formula, symmetry, case, theory, theoretical band-gap energy [eV]
Ni₆In₂SnSb(11-20), "P-6m2, No. 187", 8.3 Å thick film, DFT (r2SCAN), 0.00
Zr₆Zn₅In(001), "Immm, No. 71", 13.1 Å thick film, hybrid DFT (HSE06), 0.00
Al3In2GaSe6, Cm, -, rev-vdW-DF2, 1.12
TiV₂(110), "I4/mmm, No. 139", 10.7 Å thick film, HSEsol, 0.00
KSnBr₃(100), "Cmcm, No. 63", 4.3 Å thick film, DFT (LDA), 2.49
Ba₂IrO₆(110), "Fm-3m, No. 225", 11.4 Å thick film, hybrid DFT (HSE06), 0.00
ZrTiPdIn(110), "P4mm, No. 99", 12.8 Å thick film, HSEsol, 0.00
HfTaSi₂C₄, "P3m1, No. 156", -, hybrid DFT (HSE06), 0.00
Mg₂Ge₂SbAs₂P, "C2, No. 5", -, hybrid DFT (HSE06), 1.46
Ag₄SnSe₅(001), "I4/m, No. 87", 10.9 Å thick film, HISS, 0.00
EuCdSn(10-10), "P6₃mc, No. 186", 12.7 Å thick film, HISS, 0.00
AlIn₂Ga₃As₂Sb₄, "C222, No. 21", -, DFT-PBEsol, 0.00
FePt2Au, -, "(11-20) film, about 8 Å thick, with Ag for the outermost Au", DFT-PBEsol, 0.00
BaCoTaO₅(010), "C2/c, No. 15", 9.5 Å thick film, DFT-PBEsol, 0.26
Ti₃GeC, "Cmcm, No. 63", -, hybrid DFT (HSE06), 0.00
HfCo₂B₂, "I4/mmm, No. 139", -, hybrid DFT (HSE06), 0.00